{"formula": "BeZn₃Te₄", "sg": "P-4m2, #115", "case": "-2.4% isotropic strain within the (100) plane", "xc": "DFT (r2SCAN)", "volume per atom [Å3/atom]": 26}
{"formula": "BaPdNiSi", "sg": "R3m, #160", "xc": "MACE-MPA-0 (machine-learned potential)", "volume per atom [Å3/atom]": 22}